First-principles data

According to r2SCAN meta-GGA, Pd3In (space group #221) has an average volume per atom of 16 Å^3/atom.
According to r2SCAN meta-GGA, MgCaPt2Al2 (space group #164) has a bulk resistivity × MFP, c direction of 18.06 10⁻¹⁶ Ω m².
According to PET-OMAD-S (machine-learned potential), wurtzite GeC (space group P63mc) has a shear modulus (VRH average) of 151.4 GPa, a polycrystalline Young's modulus (Hill) of 353.5 GPa, an ω_max(Γ) of the simulation cell of 767.1 cm⁻¹, a mixing enthalpy (reference states: Ge and C, both in space group P63/mmc) of 350.1 meV per atom, a Voigt-Reuss-Hill Poisson ratio ν_VRH of 0.167 and a vL (polycrystal) of 8.008 km s⁻¹.
At the r2SCAN meta-GGA level, Cu8PdPt (space group P4/m) shows a formation energy of -0.1 eV/atom.